First-principles data

rev-vdW-DF2 run on TaCl5 adsorbed on Ta-precovered (17.9 nm⁻²) Al-terminated Al3Ta(110), 1.4 nm² cell (remark: an adsorbed state may be short-lived; it may split as it lands) finished: shortest Ta-Ta bond length at the adsorbate/surface interface = 2.79 Å, d_min(Cl–Ta), adsorbate Cl to surface Ta = 2.46 Å, maximum Ta-Cl bond length within the adsorbate = 2.65 Å